Calculated properties

compound & space group & case & functional & remark & result \\
\hline
Al$_{6}$C$_{3}$N$_{2}$ & No. 166 & S dopant on a C site (6-fold site), 1 of 12 replaced & r²SCAN & - & calculated E$_{gap}$ (HOMO-LUMO) 0.000 eV \\
In$_{2}$Ge$_{2}$O$_{7}$ & No. 227 & Pt dopant on an In site, 1 of 8 replaced & AM05 & - & calculated E$_{gap}$ (HOMO-LUMO) 0.298 eV \\
HfGe$_{4}$SiN$_{8}$ & No. 160 & neutral missing Ge atom (4-fold site), 28-atom supercell & TASK & - & calculated E$_{gap}$ (HOMO-LUMO) 0.029 eV \\
AlNbO4 & C2/c & neutral Nb vacancy, 24-atom cell & HSE12s & - & calculated E$_{gap}$ (HOMO-LUMO) 1.087 eV; cell spin magnetic moment 5 μB; largest atomic spin magnetic moment 0.900 μB \\
HfGeSe & P4/nmm & Br substituting for Se, 1 in 16 & r²SCAN & - & calculated E$_{gap}$ (HOMO-LUMO) 0.000 eV \\
CaRu2O6 & P-31m & neutral Ca-on-Ru antisite, 27-atom cell & r²SCAN & doubtful: the cells may be in different spin or electronic states, so their differences needn't come from the stated change & calculated E$_{gap}$ (HOMO-LUMO) 0.000 eV \\
HgCr$_{2}$O$_{4}$ & No. 141 & neutral missing Hg atom, 28-atom supercell & PBE0 & - & calculated E$_{gap}$ (HOMO-LUMO) 1.891 eV; cell spin magnetic moment 0.000 μB; largest atomic spin magnetic moment 2.485 μB \\
ordered YSc$_{1.5}$Al$_{0.5}$N$_{3}$ & No. 6 & S dopant on a N site (site 1 of 6), 1 of 12 replaced & GGA-PBEsol & - & calculated E$_{gap}$ (HOMO-LUMO) 0.000 eV \\
CaTiF$_{5}$ & No. 15 & - & HISS & - & calculated E$_{gap}$ (HOMO-LUMO) 4.835 eV; largest atomic spin magnetic moment 0.770 μB \\
ZrOTe & No. 129 & I dopant on a Te site, 1 of 8 replaced & GGA-PBEsol & - & calculated E$_{gap}$ (HOMO-LUMO) 0.000 eV \\
SnGeSi$_{4}$ & No. 156 & As dopant on a Sn site (next to 1 Ge and 3 Si), 1 of 6 replaced & GGA-PBEsol & doubtful: the cell isn't fully relaxed & calculated E$_{gap}$ (HOMO-LUMO) 0.000 eV \\
Sb4Te2Se & C2/m & Cl substituting for Te (site 1 of 2), 1 in 12 & SCAN+rVV10 & - & calculated E$_{gap}$ (HOMO-LUMO) 0.000 eV \\